First-principles data

HSE06 run on c-BN, Ar interstitial defect (Arᵢ), most stable configuration on the diffusion path (remark: a rival form or path lies close; not checked against measurements) finished: relaxation volume in charge state 0 = 19.0 Å³
PBEsol run on NiSi (space group Pnma), random distribution of Mg on the Si sublattice, c = 12.0/100 per lattice site, or 24% relative to Si sites only (remark: a cell changed shape, which a film might not allow) finished: RMS atomic displacement from lattice sites = 0.28 Å, max. principal strain vs. ideal crystal of equal volume, any cell, ±2 % points = 4.6 %
transition-state theory on r2SCAN+rVV10 run on low-cristobalite SiO₂(101) with 4.9 single silanol groups per square nanometre, reaction O-SiH3* + H2O2 → O-SiH2(OH)* + H2O (oxidant's insertion; following O-H* + SiH3(NiPr2) → O-SiH3* + HNiPr2; the grafted Si is bonded to one O of the surface), 1.63 nm² surface cell (remark: not checked against measurements) finished: common logarithm of the rate constant in s⁻¹ for the adsorbed reactant to cross the barrier at 300 °C = 6.2, common logarithm of the rate constant in s⁻¹ for the adsorbed reactant to cross the barrier at 400 °C = 7.0
HISS run on an O vacancy near the interface of amorphous Al2O3 on SnO(001), 1.5 Å into the amorphous Al2O3 from interface 2, at a site bonded to 3 Al, Fermi level at the VBM of SnO, against O2 molecules (remark: one site in one model; not checked against measurements) finished: ΔH_f (q = +1) = 7.07 eV, ΔH_f (q = 0) = 6.79 eV
PBEsol run on zinc blende GaN with Li on 8.33% of the cation sites and Ta on 8.33% of the cation sites, stress-free, one quasi-random Ga40Li4Ta4N48 cell (remark: not checked against measurements) finished: ΔE relative to wurtzite = -19.7 meV per formula unit
r2SCAN on HSE06 geometries run on ordered Hf₀.₅Zr₀.₅O₂ (space group Pc), vacancy–W complex (V_O–W_Hf), polar orthorhombic phase, Hf and Zr in alternate (001) planes, charge +3, spin 1/2, on the O site with 2 Hf and 2 Zr at a mean 2.19 Å, about C1 symmetry, nucleus: O with 1 W at 1.96 Å, 1 Hf at 2.07 Å and 1 Zr at 2.23 Å, 1.96 Å from the atom with the most spin (remark: in a test radical the isotropic part was over 25% off the all-electron value) finished: isotropic hyperfine interaction with the oxygen-17 nucleus = -2.40 MHz, anisotropic ¹⁷O hyperfine coupling constant b (A∥ = a + 2b) = -4.94 MHz
r2SCAN run on amorphous In-Ga-Zn-O (In:Ga:Zn = 1:1:2), Zn atom (neighbours O at 1.87, 1.99, 2.02 and 2.03 Å; nearest metal Zn at 2.95 Å; 4.84 Å from the defect) at an O vacancy with one H 3.1 Å away (charge 0; as H on metal; the missing O was bonded to 2 Ga and 1 Zn; the metals nearest to the vacant site are In at 1.9 Å, Zn at 2.2 Å, Ga at 2.7 Å, In at 3.0 Å and Ga at 3.1 Å) (remark: not checked against measurements; a learned potential made the glass; it may ionize in a larger cell; the isotropic part lacks core polarization; this form is never the stable one in HSE06) finished: ⁶⁷Zn isotropic hf coupling = 16.8 MHz, principal ⁶⁷Zn hyperfine coupling constant of smallest magnitude = 15.5 MHz, ⁶⁷Zn hyperfine principal value (intermediate in magnitude) = 16.1 MHz, ⁶⁷Zn hyperfine coupling A_zz (largest-magnitude principal value) = 18.9 MHz
TASK on r2SCAN+rVV10 geometries run on shorted capacitor of tetragonal (P4mm) BaTiO₃ (001) on SrO-ended SrRuO₃(001) and under Pd(001), 17 cation planes terminated by TiO₂, cubic perovskite SrRuO₃ and fcc Pd electrodes strained to the film, abrupt, single domain, P pointing away from the top electrode (remark: the same calculation in HSE06 missed its lab check; sensitive to spin; a band edge is near the Fermi level in r2SCAN+rVV10, so carriers may spill into the film) finished: electron barrier Φ_e at the interface with negative bound polarization charge = 0.66 eV, electron barrier height for polarization directed toward the interface = 0.27 eV, hole SBH at the interface on the tail side of the polarization vector = 1.95 eV, hole injection barrier at the electrode to which the polarization points = 2.34 eV
r2SCAN+rVV10//rev-vdW-DF2 run on dissociation of adsorbed MoOCl₄ into adsorbed MoOCl₃ and Cl on I-covered, Si-terminated tetragonal MoSi₂(112) (5.6 I nm⁻²), surface cell area 1.24 nm² (remark: the same calculation in rev-vdW-DF2 missed its lab check on clean surfaces' barriers; the surface itself rearranges; the layer rearranges into a higher form than its reference, and a lower one may exist; the search may have missed a lower arrangement of the layer; any barrier to entering the layer is left out) finished: transition-state energy relative to the gas-phase reactant = -1.78 eV
RPBE on r2SCAN geometries run on Ta2N (space group P-31m), Na migration by the vacancy mechanism, on Ta's site, paired with a vacancy of Ta (remark: the same calculation in r2SCAN missed its lab check) finished: activation energy of diffusion at a fixed vacancy concentration = 3.58 eV
PBEsol on HSE06 geometries run on rutile (TiO₂), Ag incorporated on the Ti sublattice (Ag_Ti), charge -2, spin 1/2, about C2h symmetry, nucleus: Ag with 6 O at 2.10 to 2.30 Å, part of the defect and with the most spin finished: atomic spin population (Voronoi partitioning) = 0.412 electrons
HSE06 run on 2H-AlN, vacancy–Mg complex (V_N–Mg_Al), charge +1, spin 1/2, about Cs symmetry, nucleus: N with 4 Al at 1.84 to 1.92 Å, 1.84 Å from the atom with the most spin, mean of 2 alike finished: isotropic part of the nitrogen-14 hyperfine tensor = 4.62 MHz, dipolar hyperfine coupling T of ¹⁴N (A∥ = A_iso + 2T) = 1.27 MHz, ¹⁴N quadrupole coupling constant e²qQ/h = 0.34 MHz, quadrupole asymmetry parameter = 0.57, atomic spin population (Voronoi partitioning) = 0.025 electrons, s-projected spin magnetization within the atom's PAW sphere = 0.002 electrons
binary-encounter-Bethe (BEB) theory on G0W0 levels//ωB97X-D3(BJ) run on gaseous SiMe2, name: dimethylsilicon (remark: not checked against measurements) finished: peak position of the electron-impact ionization cross section = 62 eV
r2SCAN run on Al₇BN₈ (space group Cm), Au incorporated on the Al sublattice (Au_Al), ordered alloy, Wyckoff position 4b, coordinated by 4 N at an average distance of 1.90 Å (remark: the spin is unsure) finished: m_loc(Au), q = -1, PAW-sphere projection = 0.26 Bohr magnetons
transition-state theory on r2SCAN+rVV10 run on single Hf adatom at a close-packed step of Cu(100) (remark: this method missed its lab check on barriers; the adatom is metastable, as it's lower once it enters or rearranges the surface; the prefactor is assumed, and may be tenfold off) finished: exchange rate per path for step descent at 25 °C = 7.8e+07 s⁻¹, exchange rate per path for step descent at 100 °C = 5.8e+08 s⁻¹, exchange rate per path for step descent at 250 °C = 5.8e+09 s⁻¹, exchange rate per path for step descent at 400 °C = 2.1e+10 s⁻¹
optB88-vdW on rev-vdW-DF2 geometries run on bare (111)-oriented rhodium surface, ordered monolayer of the thiol C6H6S (R-SH → RS* + ½ H2, R = phenyl), areal density 3.22 nm⁻², 1-molecule supercell (remark: this kind of calculation missed its lab check; such changes were mostly too negative; noisy by about 0.05 eV) finished: Φ_coated − Φ_uncoated = -1.56 eV